First-principles data

1. CaPdLiZn in R3m: DFT-PBEsol elastic constant C13 23.54 GPa, elastic constant C33 43.69 GPa, elastic constant C44 16.38 GPa, Drude plasma energy (mean over directions) 5.343 eV, Drude plasma energy (in the basal plane) 5.675 eV, Drude plasma energy (along c) 4.607 eV
2. Rb2CaMgBi2 in P-4m2: DFT-PBEsol elastic constant C13 11.62 GPa, elastic constant C33 28.62 GPa, elastic constant C44 7.52 GPa, Poisson's ratio (Hill average) 0.260, longitudinal speed of sound in a polycrystal 2.646 km/s, transverse speed of sound in a polycrystal 1.506 km/s
3. VTaP2 in P-3m1: DFT-PBEsol elastic constant C13 170.0 GPa, elastic constant C33 392.7 GPa, elastic constant C44 233.2 GPa, Drude plasma energy (mean over directions) 3.252 eV, Drude plasma energy (in the basal plane) 3.295 eV, resistivity times mean free path, ρλ (mean over directions) 16.09 10⁻¹⁶ Ω m²
4. NiNbTe in P3m1: rVV10 elastic constant C13 86.46 GPa, elastic constant C33 83.94 GPa, elastic constant C44 28.94 GPa, Poisson's ratio (Hill average) 0.381, longitudinal speed of sound in a polycrystal 3.989 km/s, transverse speed of sound in a polycrystal 1.751 km/s